1. Cu2HgS2Se2Sn in Fmm2: PET-OMAD-S (machine-learned potential) formation energy per atom -0.29 eV/atom
2. AlMgZr2 in P4/mmm: vdW-DF-cx (remark: doubtful: it includes the strain energy of another functional's geometry) formation energy per atom -0.19 eV/atom
3. Cs3RbPd2Se4 in C2: GGA-PBEsol formation energy per atom -0.91 eV/atom
4. ordered ZrSe0.75S0.25 in I4mm: GGA-PBEsol formation energy per atom -1.38 eV/atom
5. LiMn3S4F2 in P-3m1: rVV10 formation energy per atom -1.24 eV/atom
6. beta-B2O3 in Cmc21: r²SCAN formation energy per atom -2.53 eV/atom; vs expt.: B2O3 (phase not stated): formation enthalpy -1271.9 kJ/mol (single crystal, 298.15 K, fluorine combustion calorimetry)
7. AlCaRhSi2 in I-4m2: r²SCAN formation energy per atom -0.72 eV/atom
8. N2VW in P-62m: revTPSS (remark: doubtful: it includes the strain energy of another functional's geometry) formation energy per atom -0.78 eV/atom
9. Br5CdClKSb in P1: PET-OMAD-S (machine-learned potential) formation energy per atom -1.10 eV/atom
10. AlCu4Ni in P4/mmm: LDA (remark: doubtful: it relaxed to a cell whose proportions differ from the given one's by over 8%) formation energy per atom -0.07 eV/atom
11. LaAu2ZnGe in I-4m2: GGA-PBEsol formation energy per atom -0.59 eV/atom
12. Cd2Pb4Se3Te3 in Cm: SevenNet-l3i5 (machine-learned potential) formation energy per atom -0.44 eV/atom
13. Br2PtS in P2_1/m: LDA (remark: doubtful: it includes the strain energy of another functional's geometry) formation energy per atom -0.47 eV/atom
14. InAl3As3N in Pm: PET-MAD-S 1.6 (machine-learned potential) formation energy per atom -0.47 eV/atom
15. LaNi2SbC in Cmcm: GGA-PBEsol formation energy per atom -0.35 eV/atom
16. IO6SrTl in P312: SevenNet-0+D3(BJ) (machine-learned potential) formation energy per atom -1.28 eV/atom
17. RbTaF6 in Fm-3m: vdW-DF-C09 formation energy per atom -3.46 eV/atom
18. BaKSb in P4/nmm: PET-OMat-S (machine-learned potential) formation energy per atom -0.70 eV/atom
19. Al2GaInPSb3 in Amm2: MACE-MPA-0 (machine-learned potential) formation energy per atom -0.16 eV/atom
20. VCrW in I4mm: SCAN+rVV10 formation energy per atom -0.01 eV/atom
21. Hf2Nb2In in I4/mmm: OFR2 formation energy per atom -0.14 eV/atom
22. LaMo2B2N in I4/mmm: r²SCAN formation energy per atom -0.58 eV/atom
23. Cl6NbV in I4/mmm: GGA-PBEsol (remark: not the ground state) formation energy per atom -1.14 eV/atom
24. AgMg2Pd in Fm-3m: HSE06 (remark: doubtful: it includes the strain energy of another functional's geometry) formation energy per atom -0.55 eV/atom
25. Co2Ta in Cmmm: PET-OMat-S (machine-learned potential) formation energy per atom -0.22 eV/atom
26. InPd2Sr in P6_3/mmc: GGA-PBEsol formation energy per atom -0.62 eV/atom
27. InGa2As3 in C2221: PET-OMat-S (machine-learned potential) formation energy per atom -0.29 eV/atom
28. ordered Mg0.25Cd0.75O in Pmmm: HSE06 formation energy per atom -1.42 eV/atom
29. Mg2HgZn3Se6 in P3m1: AM05 (remark: doubtful: it includes the strain energy of another functional's geometry) formation energy per atom -0.76 eV/atom
30. Na2LiRhH6 in P-3m1: optB88-vdW formation energy per atom -0.38 eV/atom
31. Cd6SeS3Te2 in C2: r²SCAN formation energy per atom -0.70 eV/atom
32. O6PbSnTi2 in I4mm: RPA@r²SCAN formation energy per atom -2.45 eV/atom